Calculated properties

compound; system; theory; remark; result
unsupported (100) nanosheet of 6 cation layers taken from the θ polymorph of Al2O3 (C2/m); hkl for a 11.8 × 2.9 × 5.6 Å cell, 2×1 in-plane cell, +2 HF per face per 33 Å²; r2SCAN+rVV10; not checked against measurements; "mean cation Bader charge in cation layer 1 (counted from the surface, mean of both faces) 2.51 e; mean cation Bader charge in cation layer 2 (counted from the surface, mean of both faces) 2.50 e; mean cation Bader charge in cation layer 3 (counted from the surface, mean of both faces) 2.51 e"
a-InGaZnO (In:Ga:Zn = 5:1:3); "Zn atom (bonded to 4 O; to 5 O without the defect; 3.29 Å from the defect) at interstitial H (charge -1; as a hydroxyl; nearest metals Ga at 2.4 Å, Ga at 2.6 Å, Zn at 2.6 Å, In at 2.7 Å and In at 2.8 Å)"; LAK on r2SCAN geometries; "such values missed their lab check; a learned potential made the glass; it may ionize in a larger cell; metals trap two of the electrons, and in HSE06 such forms are almost never as stable as charge +1; includes a lasting rearrangement of the glass"; quadrupole coupling C_Q of ⁶⁷Zn -15.4 MHz
elemental silicon-I; monovacancy adjacent to boron on a lattice site (V_Si–B_Si), charge 0, spin 1/2, about Cs symmetry, nucleus: Si with 4 Si at 2.36 Å, 5.89 Å from the atom with the most spin; DD-PBE0 on HSE06 geometries; the isotropic part lacks core polarization; "isotropic ²⁹Si hyperfine coupling a -12.2 MHz; axial ²⁹Si hyperfine coupling b (A∥ = a + 2b) -1.51 MHz"
cleavage of the Si-N bond in Si(NH2)F2-N(SiH3)2 (a Si3N4 model cluster) by aqueous F⁻; associative attack at 1 molar etchant, with 3 more water molecules included explicitly; ωB97M-V/C-PCM//B3LYP-D4; "this method missed its lab check; the change with temperature is unreliable; probably overstates the barrier, as another protonated group would leave first; ωB97M-V's Si-N barriers are far below those from measured etch rates"; log10 of the Eyring rate per bond in s⁻¹ (80 °C, 1 mol/L of etchant) 2.2
bare TiN(100); reaction acetone → C3H6O* (in which its C bonds to the surface's N), 1.16 nm² cell; rev-vdW-DF2//r2SCAN+rVV10; not checked against measurements; reaction energy (from the separated reactants to the adsorbed products) -0.64 eV
the gas-phase reaction Hf(CH3)2Cp2 + Si(OH)(CH3)(OSiH3)2 → Hf(OSi(CH3)(OSiH3)2)(CH3)2Cp + CpH; "second reactant: a molecular model of a silanol beside a methyl; surface modeled: a low-k organosilicate"; PBE0-D3(BJ)//ωB97X-D3(BJ); not checked against measurements; reaction enthalpy at 298 K -15.5 kJ/mol
BH3 on H-covered Ru(0001) (θ_H = 1 ML, fcc hollows); molecular adsorption, coverage 0.99 nm⁻²; rev-vdW-DF2; a bond of the surface opens; shortest bond from adsorbate H to surface Ru 1.74 Å
bare (110)-oriented molybdenum surface; F atom (bonded to 3 Mo of the surface) of reacted HF (split into F (on Mo) and H (on Mo)), surface coverage 0.89 nm⁻²; PBEsol ΔSCF on r2SCAN+rVV10 geometries; "its lab check passed, but had no case like this; other products may be lower"; core-level F 1s binding energy (from the Fermi level, calibrated to one measured line) 684.71 eV